r2SCAN predicts that Zn6MgSe5Te2 [R3m, #160] (+0.8% biaxial strain in the (0001) plane) has a hole effective mass (harmonic mean over directions) of 0.395 m_0, a strain energy per atom of 1.024 meV atom⁻¹ and an average in-plane stress (tensile positive) of 0.878 GPa.

PBEsol gives MgCu2SiSSe3 [Cm] (-0.8% biaxial strain in the (001) plane) a hole effective mass (harmonic mean over directions) of 0.383 m_0, a strain energy per atom of 0.667 meV atom⁻¹ and an average in-plane stress (tensile positive) of -0.648 GPa.

r2SCAN predicts that Rb3SeO4F [I4/mcm] (remark: doubtful) has a hole effective mass (harmonic mean over directions) of 3.694 m_0.

r2SCAN predicts that Li2ZnSnS4 [P-42c] has a hole effective mass (harmonic mean over directions) of 0.638 m_0.

vdW-DF3-opt1 predicts that ordered CuCNTe0.5Se0.5 [P3m1, #156] has a hole effective mass (harmonic mean over directions) of 0.403 m_0.

GLLB-SC gives hexagonal delafossite CuScO2 (+1.5% uniaxial strain along [0001], other dimensions held) (remark: doubtful) a hole effective mass (harmonic mean over directions) of 5.574 m_0.

r2SCAN gives In2CdCs4Cl12 [R-3m, #166] (remark: doubtful) a hole effective mass (harmonic mean over directions) of 1.800 m_0.

r2SCAN gives Zn5PbSe6 [P3m1, #156] (on the lattice of PbZn5S6) a hole effective mass (harmonic mean over directions) of 0.480 m_0.

MS0 gives SnPbS2 [Amm2, #38] a hole effective mass (harmonic mean over directions) of 0.201 m_0.

r2SCAN gives SrPb2SnTe3S [Pm] (-2% uniaxial strain along [100]) a hole effective mass (harmonic mean over directions) of 0.148 m_0, a strain energy per atom of 1.440 meV atom⁻¹ and a stress along the uniaxial loading direction (positive for tension) of -0.668 GPa.

r2SCAN predicts that SbCl5 [P63/mmc] (remark: doubtful) has a hole effective mass (harmonic mean over directions) of 4.594 m_0.

LAK predicts that AlYO3 [Pnma, #62] (+3% biaxial strain in the (100) plane) has a hole effective mass (harmonic mean over directions) of 1.042 m_0.

LDA gives PbBiF7 [P-1, #2] a hole effective mass (harmonic mean over directions) of 2.372 m_0.

r2SCAN+rVV10 gives C5H4F2OS2 [C2/c, #15] (+0.5% biaxial strain in the (100) plane) (remark: doubtful) a hole effective mass (harmonic mean over directions) of 3.430 m_0.

PBEsol predicts that CuRbCs4Sb2 [R-3m, #166] (+2% uniaxial strain along [1-100]) (remark: doubtful) has a hole effective mass (harmonic mean over directions) of 0.783 m_0.

PBEsol gives SnMg5S5Se [Pm, #6] a hole effective mass (harmonic mean over directions) of 0.496 m_0.

rVV10 predicts that RuPbO3 [P2_1/m, #11] (at 6 GPa) (remark: doubtful: the gap is so narrow that the bands may be inverted) has a hole effective mass (harmonic mean over directions) of 0.423 m_0.

r2SCAN gives Ca4P2HBr [R-3m, #166] a hole effective mass (harmonic mean over directions) of 0.912 m_0, a GH of 20.92 GPa, an isotropic Young's modulus in the Voigt–Reuss–Hill (VRH) scheme of 51.91 GPa, an elastic stiffness coefficient c11 of 77.32 GPa and an elastic stiffness coefficient c12 of 28.90 GPa.

r2SCAN+D3(BJ) gives C13H10N4O5 [C2] (at 1 GPa) (remark: doubtful) a hole effective mass (harmonic mean over directions) of 2.954 m_0.

TASK gives AuCs2H5 [I4mm, #107] (-3% biaxial strain in the (001) plane, other dimensions held) a hole effective mass (harmonic mean over directions) of 1.631 m_0.

rVV10 predicts that C4H12F4O2Se2Sn2 [P-1, #2] (at 0.5 GPa) has a hole effective mass (harmonic mean over directions) of 2.413 m_0.

r2SCAN predicts that ordered Cs1.5Rb0.25K0.25AuP [Cm, #8] has a hole effective mass (harmonic mean over directions) of 1.151 m_0.

rev-vdW-DF2 gives SnHf2S4Se2 [P3m1, #156] a hole effective mass (harmonic mean over directions) of 0.316 m_0 and a median photon energy of the optical transitions of 3.976 eV.

r2SCAN predicts that WNbNaO6 [P-42_1m, #113] has a hole effective mass (harmonic mean over directions) of 3.369 m_0 and a median photon energy of the optical transitions of 6.069 eV.